DFT results

crystal  symmetry  case  functional  planar-surface αs [%]  T_vis (daylight, 10 nm thick film) [%]  width of the spectral range with hyperbolic behavior [eV]  variation of reflectance R with polarisation at 633 nm [points]  mean absorption cross section per unit volume of a small sphere in water at wavelengths from 400 to 700 nm [μm² per μm³]  mean absorption cross section per unit volume of a small sphere in water at wavelengths from 700 to 1350 nm [μm² per μm³]
Bi10Se3  R-3m  wavelength: 633, thickness: 10  r²SCAN  36  9  0.00  5  8.3  2.7